Within DFT-HSE06, H_i in the interface region of Al2O3 on As-terminated GaAs(001) (8.8 Å into the GaAs from interface 1, the upper As-terminated (001) face of GaAs against Al2O3, bonded to 1 As + 1 Ga at charge +1, bonded to 1 Ga at charge -1) (remark: one site in one model; this method missed its lab check) is found to have an A_iso(75As) of the atom with the highest spin population, q = 0 of 314.0 MHz.